DFT results

## triclinic Si35C33O2 (P1, no. 1), dopant pair: middle
GFN1-xTB (tight binding) results
remark: doubtful: the cells may differ in a second way, such as a distortion that only some of them made, so their differences needn't come from the stated change
computed widest band gap in the vicinity of the Fermi level: 0.960 eV
computed highest occupied to lowest unoccupied eigenvalue gap: 0.314 eV